Ti3Pd5 [P4/mmm, #123], Hf(Pd) (next to 9 Pd and 5 Ti), 1 of 20 replaced | PET-OMAD-S (machine-learned potential) | substitution energy E_sub: 1.25 eV
SrCa5O6 [C2/m, #12] | DFT-PBEsol | theoretical widest gap in the density of states around EF: 3.460 eV | theoretical HOMO-LUMO gap: 3.460 eV
Sn3SeTe2 (11-20) surface [P-3m1, #164], 8.7 Å thick | DFT-PBEsol | theoretical band gap: 0.44 eV
CaYSc2Se4 [P2/m, #10], Zr(Ca), 1 of 4 replaced | DFT (r2SCAN) | density of states within about 0.4 eV of the Fermi energy: 0.506 states/eV per atom
Cu2Al3 [P-3m1], Fe substituting for Al (11-fold site), 1 in 18 | BEEF-vdW (remark: doubtful) | substitution energy E_sub: 0.14 eV
CaLa2Zn3 [P4/mmm, #123], Ag(Zn) (next to 4 Ca and 4 La), 1 of 12 replaced | r2SCAN+SOC (remark: doubtful: it includes the strain energy of another functional's geometry) | substitution energy E_sub: -0.04 eV
CsRbO2Cl [Cm, #8] | MACE-MPA-0 (machine-learned potential) | bulk modulus K: 15 GPa
GST124 (GeSb2Te4) [R3m, #160], Li(Ge), 1 of 4 replaced | hybrid DFT (HSE06) (remark: doubtful: it includes the strain energy of another functional's geometry) | substitution energy E_sub: -1.10 eV
K2TlVSe4 [I-42m], (001) surface, 11.4 Å film | PET-OMat-S (machine-learned potential) | surface formation energy: 0.14 J/m²
CsMnVCl6 [P312], neutral Cu interstitial, 27-atom cell, from the pure elements | optPBE-vdW (remark: doubtful: it includes the strain energy of another functional's geometry) | defect formation enthalpy ΔHf: 0.53 eV
PtPS [P2_13, #198] | DFT-PBEsol | bulk modulus K: 152 GPa
LaGaTeS [Pm] | DFT (r2SCAN) | volume per atom: 26.5 Å^3/atom
Ca2MoO5 (100) surface [C2, #5], 4.3 Å thick | hybrid DFT (HSE06) | mean distance to the closest neighbouring atom: 1.910 Å | slab thickness between the outermost nuclei: 3.415 Å | minimum nearest-neighbour distance: 1.706 Å
CaNi4Sb2 (101) surface [I4/mcm, #140], 13.5 Å thick | r2SCAN+rVV10 | density of states within about 0.2 eV of the Fermi energy: 0.696 states/eV per atom
BiSbSeTe2 [R-3m, #166] | MACE-MPA-0+D3(BJ) (machine-learned potential) | lowest q = 0 optical phonon frequency ν_opt (minus sign if imaginary): 22.48 cm-1
strontium zirconate (SrZrO3) [C2/c, #15], (001) surface, 8.3 Å thick | SevenNet-0 (machine-learned potential) | surface formation energy: 0.81 J/m²
Cs2Pb2STe2 [C2/m, #12] | hybrid DFT (HSE06) | lattice parameter a: 15.74 Å | b: 5.327 Å | unit cell dimension c: 8.802 Å | D_calc: 5.066 g/cm^3 | mean distance to the closest neighbouring atom: 3.072 Å | lattice parameter β (conventional cell): 120.7 °
KAuCl2 (100) surface [C2/m, #12], 12.2 Å thick | hybrid DFT (HSE06) | surface formation energy: 0.06 J/m²
Sn2SbSe4 (100) surface [Fdd2, #43], 3.5 Å thick | DFT (r2SCAN) (remark: doubtful) | E_vac − EF: 5.28 eV
NaLaHf2O6 [Imm2, #44], neutral F(i), 30-atom cell, chemical potentials of the pure elements | hybrid DFT (HSE06) | defect formation enthalpy ΔHf: -0.44 eV
Ca2Ni [Cmcm, #63] | DFT (r2SCAN) | lattice parameter a: 4.236 Å | b: 19.95 Å | unit cell dimension c: 4.024 Å | D_calc: 2.713 g/cm^3 | mean distance to the closest neighbouring atom: 2.778 Å | minimum nearest-neighbour distance: 2.295 Å
La6Rh2CoAu [R3], neutral La vacancy (site 1 of 2), 30-atom cell, from the pure elements | hybrid DFT (HSE06) (remark: doubtful: it includes the strain energy of another functional's geometry) | defect formation enthalpy ΔHf: 0.95 eV
CrGa2Sb2 (010) surface [Ibam, #72], 11.7 Å thick | DFT (LDA) | E_vac − EF: 4.57 eV
HfNiP [Pnma, #62] | r2SCAN+rVV10 | density of states within about 0.4 eV of the Fermi energy: 0.463 states/eV per atom